First-principles data

At the DFT-LDA level, tetragonal Ba2FeNbO6 [No. 123] (remark: not the ground state; doubtful: it includes the strain energy of another functional's geometry) shows an energy of formation of -2.86 eV/atom.

At the SevenNet-l3i5 (machine-learned potential) level, hexagonal Nb3S4 [No. 176] shows an energy of formation of -1.11 eV/atom.